DFT results

compound	space group	functional	result	measured
TlZrS2Cl	#11	HSE	calculated min. direct gap 1.87 eV; calculated E_g^SOC 1.86 eV; calculated smallest direct gap including spin–orbit coupling (SOC) 1.86 eV	-
GeBr3Cl	#31	HSE	calculated min. direct gap 4.42 eV; calculated E_g^SOC 4.33 eV	-
Na2LiCaCl5	Cmc21	HSE	calculated min. direct gap 6.44 eV; calculated E_g^SOC 6.43 eV	-
WMo2Se2S4	#156	HSE	calculated min. direct gap 1.21 eV; calculated E_g^SOC 1.08 eV; calculated smallest direct gap including spin–orbit coupling (SOC) 1.08 eV	-
gallium telluride (Ga2Te3)	#44	GW (G0W0@r²SCAN)	calculated min. direct gap 1.42 eV; QP weight at the VBM 0.76; renormalisation factor Z at the conduction-band minimum 0.78; calculated E_g^SOC 1.20 eV; calculated smallest direct gap including spin–orbit coupling (SOC) 1.33 eV	Ga2Te3 (sphalerite type, F-43m): band gap = 1.1 eV
orthorhombic Sb2Se3	#62	r²SCAN+rVV10	calculated min. direct gap 0.61 eV; calculated E_g^SOC 0.54 eV	smallest direct gap = 1.22 eV, band gap = 1.2 eV (orthorhombic)
C12H12CoN4O4	#15	r²SCAN+rVV10	calculated min. direct gap 1.76 eV	-
Ba6Te3Se2S	C2/m	HSE	calculated min. direct gap 2.48 eV; calculated E_g^SOC 2.11 eV; calculated smallest direct gap including spin–orbit coupling (SOC) 2.30 eV	-